DFT results

KCaCl3 (space group Cmcm), V_Ca^0 center, 30-atom cell by GGA-PBEsol (remark: doubtful: the cell, or its vacuum, may be too small for this result) -> largest on-site spin moment 0.422 μ_B
Rb2NaTiF6 (space group Fm-3m) by HSE06 -> largest on-site spin moment 0.902 μ_B
calcite-type FeBO3 (space group R-3c) by r²SCAN -> largest on-site spin moment 3.940 μ_B; vs lab value: ordered moment = 4.7 μB (for Fe, 77 K)
FeCo3Ga2 (space group P-3m1), Mn substituting for Fe, 25% Mn by HISS -> largest on-site spin moment 3.775 μ_B